crystal; space group; theory; undoped electrical conductivity over relaxation time at 900 K [×10¹⁸ per Ω m s]
Zn5TeSe4; I-4m2; HSE06 with spin–orbit coupling; 4e-05